compound  symmetry  system  functional  r2SCAN E_ads(H2S, molecular) [eV]
YNi4P4  P4/mmm  (001) slab  r2SCAN  -0.12
Co2NiSb3  P6_3/mcm  (11-20) slab  r2SCAN  -0.59
PtZn3  Pm-3m  (111) surface  r2SCAN  -0.16
Cu3Au-type TiPt3  -  (111) slab  r2SCAN  -0.63
NiAs-type PtBi  -  (11-20) slab  r2SCAN  -0.25
TaNi4Pb  Cmcm  (010) surface  r2SCAN  -0.12
Mn3Pd6Sn  C2/m  (001) slab  r2SCAN  -0.35
L12 PtAu3  -  (111) slab  r2SCAN  -0.92
NiIrIn3  P21/m  (201) surface  r2SCAN  -0.81
RhPd2As6  Pbca  (001) slab  r2SCAN  -0.44
Pd3AsP3Se2  Pbcn  (100) surface  r2SCAN  -0.30
Pd7Te  Fm-3m  (111) slab  r2SCAN  -0.79
L12 Ni3Ge  -  (111) slab  r2SCAN  -1.00
NiIrSn  P63/mmc  (11-20) surface  r2SCAN  -0.57
YNi3P3  I4/mmm  (001) slab  r2SCAN  -0.13
Mn3Pd6Pb  C2/m  (001) surface  r2SCAN  -0.28
Mg5Pd2Pt4Tl  P4/mmm  (001) slab  r2SCAN  -0.14
ε-NiIn  -  (0001) slab  r2SCAN  -0.60
Ni2Pt2As5  P-6m2  (0001) slab  r2SCAN  -0.16